DFT results

Formula; Case; Method; Remark; Transition level above valence band (+2/0) [eV]; Pressure coefficient of the transition level's height above the valence band (+2/0) [meV/GPa]; Pressure coefficient of the transition level's depth below the conduction band (+2/0) [meV/GPa]
bixbyite In2O3; N(O)-Ti(In) associate, lowest-energy configuration for each charge state; DD-r2SCAN; not checked against measurements; 2.15; -11; 46